First-principles data

Within r2SCAN meta-GGA, monoclinic Fe4AlGe (iron aluminum germanide) (C2/m, No. 12) is found to have an elastic constant (C11) of 189 GPa, an elastic constant (C12) of 136 GPa, an elastic constant (C13) of 130 GPa, an elastic constant (C22) of 277 GPa, an elastic constant (C23) of 31.7 GPa and an elastic constant (C33) of 303 GPa.

tetragonal BaMgAgSb2 (barium magnesium silver antimonide) (I-4m2, No. 119) was studied in r2SCAN+rVV10, where its volume equals 28 Å³/atom.

Within r2SCAN meta-GGA, Ca2Rh5InGe2 (P4/mbm) is found to have a states at the Fermi level per eV per atom of its element (Ca 3d) of 0.13, a states at the Fermi level per eV per atom of its element (Rh 4d) of 0.43, a states at the Fermi level per eV per atom of its element (In 5s) of 0.026, a states at the Fermi level per eV per atom of its element (In 5p) of 0.37, a states at the Fermi level per eV per atom of its element (Ge 4s) of 0.024 and a states at the Fermi level per eV per atom of its element (Ge 4p) of 0.19.

Within r2SCAN meta-GGA, monoclinic K3Na2TlF6 (potassium sodium thallium fluoride) (C2/m, No. 12) is found to have a hole mass (along b) of 1.3 m_e and a hole mass (along c) of 15 m_e.

Within r2SCAN meta-GGA, Ca8AuIn2 (C2/m) is found to have a mean Bader basin volume (Ca) of 18.9 Å³, a mean Bader basin volume (Au) of 68.0 Å³ and a mean Bader basin volume (In) of 68.0 Å³.

Within r2SCAN meta-GGA, orthorhombic As2 Mn1 S5 Tl2 (Cmce, No. 64) is found to have an energy above hull of 6 meV/atom, a cohesive energy of 3.27 eV/atom, a density of 5.12 g/cm³ and a formation energy with spin-orbit coupling of -0.456 eV/atom.

orthorhombic intermetallic ZrVGa (Pnma, No. 62) was studied in r2SCAN meta-GGA, where its resistivity times mean free path along worst axis equals 40.1 ×10⁻¹⁶ Ω m².

Within r2SCAN+U+rVV10, monoclinic FeHfCl6 (iron hafnium chloride) (C2/c, No. 15) is found to have a mean spins with what they induce (Fe) of 4 μB.

Within r2SCAN meta-GGA, orthorhombic intermetallic Mg2ZnIn2 (Amm2, No. 38) is found to have a mean Bader basin volume (Mg) of 7.9 Å³, a mean Bader basin volume (Zn) of 24.1 Å³ and a mean Bader basin volume (In) of 33.5 Å³.

rhombohedral intermetallic La2YIr9 (R-3m, No. 166) was studied in r2SCAN meta-GGA, where its calculated band gap equals 0.0 eV.

Within r2SCAN meta-GGA, tetragonal Br2 Fe2 O5 Sr3 (I4/mmm, No. 139) is found to have a mean spins with what they induce (Fe) of 4.61 μB.

Within r2SCAN+SOC, cubic zinc hexafluorotitanate (Fm-3m, No. 225) is found to have a r2SCAN gap with the coupling of 4.72 eV.

Within r2SCAN meta-GGA, tetragonal intermetallic CrRh4CuGa2 (P4/mmm, No. 123) is found to have a shear modulus of 86.2 GPa, a Young's modulus of 228 GPa, a Poisson ratio of 0.32, a density of 10.4 g/cm³, a hydrostatic bulk modulus of 214 GPa and a universal anisotropy index of 1.2.

Within r2SCAN+rVV10, monoclinic Li2ThTe3 (lithium thorium telluride) (C2/m, No. 12) is found to have a distance to the next valence band of 0.08 eV.

Within r2SCAN meta-GGA, cubic intermetallic TiNbMoCo (F-43m, No. 216) is found to have a states at the Fermi level of 0.42 per eV per atom.

Within r2SCAN meta-GGA, trigonal NaLaEuF6 (sodium lanthanum europium fluoride) (P3, No. 143) is found to have a site moments (Eu) of 6.76 μB.

Within r2SCAN+rVV10, cubic SrPd4Sb12 (strontium palladium antimonide) (Im-3, No. 204) is found to have a states at Fermi level with spin-orbit coupling of 0.62 per eV per atom.

Within r2SCAN meta-GGA, AgScSeS (R3m) is found to have a mean Bader charge (Ag) of 0.39 e, a mean Bader charge (Sc) of 1.84 e, a mean Bader charge (Se) of -1.05 e and a mean Bader charge (S) of -1.18 e.

Within r2SCAN+rVV10, cubic dicesium hexachloroplutonate (Fm-3m, No. 225) is found to have an electron density of states mass of 12 m_e, an effective density of conduction states at 300 K of 9.8e+20 per cm³, a distance to the next conduction band of its spin of 0.00 eV, a hole density of states mass of 25 m_e, an effective density of valence states at 300 K of 3.2e+21 per cm³ and a distance to the next valence band of its spin of 0.17 eV.

monoclinic Ba1 O8 Os1 Sr2 (P2/m, No. 10) was studied in r2SCAN shifted to the HSE06 gap, where its refractive index at long wavelengths equals 2.59, its electronic permittivity equals 6.69, its refractive index at 589 nm equals 2.63, its birefringence at long wavelengths equals 0.109, its birefringence at 589 nm equals 0.516 and its onset of direct absorption at 1 per μm equals 1.24 eV.

Within r2SCAN+rVV10 shifted to the HSE06 gap, trigonal As2 Cl9 K1 Rb2 (P321, No. 150) is found to have an onset of direct absorption at 1 per μm of 3.15 eV, a calculated onset above band gap of 0.03 eV, an onset of direct absorption at 10 per μm of 3.45 eV, a direct absorption at 589 nm of 0.00 per μm and an efficiency of an ideal solar cell 0.5 μm thick by direct absorption of 3.0 %.

trigonal C6 Mg1 N6 Na4 S6 (P-31c, No. 163) was studied in r2SCAN meta-GGA, where its shear modulus equals 8.9 GPa, its Young's modulus equals 21.8 GPa, its Poisson ratio equals 0.23, its density equals 1.74 g/cm³, its hydrostatic bulk modulus equals 13.4 GPa and its universal anisotropy index equals 0.47.

orthorhombic BaAuScTe3 (barium gold scandium telluride) (Pnma, No. 62) was studied in HSE06 hybrid DFT, where its calculated least direct gap equals 0.87 eV, its calculated band gap with spin-orbit coupling equals 0.73 eV and its calculated least direct gap with spin-orbit coupling equals 0.73 eV.

Ca3Ni2Cu2As4 (P-3m1) was studied in r2SCAN meta-GGA, where its mean Bader basin volume (Ca) equals 13.6 Å³, its mean Bader basin volume (Ni) equals 15.0 Å³, its mean Bader basin volume (Cu) equals 16.8 Å³ and its mean Bader basin volume (As) equals 26.2 Å³.